DFT results

Q: What does evGW@r2SCAN give for orthorhombic ordered Mg0.75Hg0.25S (space group No. 65)?
A: The theoretical minimum direct band gap is 1.560 eV.